Crystal; Space group; Case; Functional; Result
BKLi2N2; I4/mmm; -; DFT (LDA); "single-crystal elastic constant C13 41.15 GPa; single-crystal elastic constant C33 109.2 GPa; single-crystal elastic constant C44 19.34 GPa"
W2Mo2Se7Te; P3m1; -; PBE+D3(BJ); "single-crystal elastic constant C13 13.43 GPa; single-crystal elastic constant C33 67.18 GPa; single-crystal elastic constant C44 23.28 GPa; VRH Poisson's ratio 0.195"
AlO6ScY2; P-6m2; -; DFT (PBEsol); "single-crystal elastic constant C13 127.1 GPa; single-crystal elastic constant C33 252.2 GPa; single-crystal elastic constant C44 100.5 GPa"
PtSn2; P-3m1; -; PBE+D3(BJ); "single-crystal elastic constant C13 66.48 GPa; single-crystal elastic constant C33 126.5 GPa; single-crystal elastic constant C44 34.26 GPa; VRH Poisson's ratio 0.359; longitudinal sound speed in the polycrystalline material 3.041 km s⁻¹; S-wave velocity of the polycrystalline material 1.428 km s⁻¹"
N2TiZr; P4/mmm; -; DFT (PBEsol); "single-crystal elastic constant C13 116.9 GPa; single-crystal elastic constant C33 609.2 GPa; single-crystal elastic constant C44 140.7 GPa; VRH Poisson's ratio 0.236; longitudinal sound speed in the polycrystalline material 8.888 km s⁻¹; S-wave velocity of the polycrystalline material 5.223 km s⁻¹"
KNaAl2Te4; I422; -; DFT (PBEsol); "single-crystal elastic constant C13 10.15 GPa; single-crystal elastic constant C33 69.86 GPa; single-crystal elastic constant C44 13.19 GPa; VRH Poisson's ratio 0.256; longitudinal sound speed in the polycrystalline material 3.056 km s⁻¹; S-wave velocity of the polycrystalline material 1.749 km s⁻¹"
B2NP; R3m; -; DFT (PBE); "single-crystal elastic constant C13 71.48 GPa; single-crystal elastic constant C33 599.7 GPa; single-crystal elastic constant C44 179.7 GPa"
HfMoN2; P-6m2; -; DFT (PBEsol); "single-crystal elastic constant C13 174.2 GPa; single-crystal elastic constant C33 669.5 GPa; single-crystal elastic constant C44 194.4 GPa; VRH Poisson's ratio 0.241; longitudinal sound speed in the polycrystalline material 7.010 km s⁻¹; S-wave velocity of the polycrystalline material 4.092 km s⁻¹"
Al3As2BP2; P3m1; -; r2SCAN+D3(BJ); "single-crystal elastic constant C13 44.80 GPa; single-crystal elastic constant C33 225.1 GPa; single-crystal elastic constant C44 42.37 GPa; VRH Poisson's ratio 0.260; theoretical Vickers hardness (H_v, empirical model) 8.050 GPa; longitudinal sound speed in the polycrystalline material 7.095 km s⁻¹"
LaBiGa2O6; R3; -; DFT (PBE); "single-crystal elastic constant C13 61.97 GPa; single-crystal elastic constant C33 184.9 GPa; single-crystal elastic constant C44 58.23 GPa; VRH Poisson's ratio 0.285; longitudinal sound speed in the polycrystalline material 5.205 km s⁻¹; S-wave velocity of the polycrystalline material 2.855 km s⁻¹"
BaO2Sn; P4mm; -; rev-vdW-DF2; "single-crystal elastic constant C13 49.18 GPa; single-crystal elastic constant C33 52.55 GPa; single-crystal elastic constant C44 36.31 GPa; VRH Poisson's ratio 0.305"
Ga5AlN6; R3; -; DFT (r2SCAN); "single-crystal elastic constant C13 96.37 GPa; single-crystal elastic constant C33 403.3 GPa; single-crystal elastic constant C44 100.8 GPa; VRH Poisson's ratio 0.255; theoretical Vickers hardness (H_v, empirical model) 17.66 GPa; longitudinal sound speed in the polycrystalline material 7.914 km s⁻¹"
BiPS4; I-4; -; DFT (LDA); "single-crystal elastic constant C13 30.12 GPa; single-crystal elastic constant C33 33.84 GPa; single-crystal elastic constant C44 12.27 GPa; VRH Poisson's ratio 0.387; longitudinal sound speed in the polycrystalline material 3.305 km s⁻¹; S-wave velocity of the polycrystalline material 1.417 km s⁻¹"
AlN2Y; P4/mmm; -; DFT (PBE); "single-crystal elastic constant C13 98.79 GPa; single-crystal elastic constant C33 334.2 GPa; single-crystal elastic constant C44 144.6 GPa"
AgKTe; P4/nmm; -; DFT (PBEsol); "single-crystal elastic constant C13 18.64 GPa; single-crystal elastic constant C33 38.47 GPa; single-crystal elastic constant C44 9.01 GPa"
InN2Ti; P4/mmm; on the lattice of HfTiN2; DFT (r2SCAN); "single-crystal elastic constant C13 197.4 GPa; single-crystal elastic constant C33 481.8 GPa; single-crystal elastic constant C44 124.4 GPa; VRH Poisson's ratio 0.289; longitudinal sound speed in the polycrystalline material 7.904 km s⁻¹; S-wave velocity of the polycrystalline material 4.304 km s⁻¹"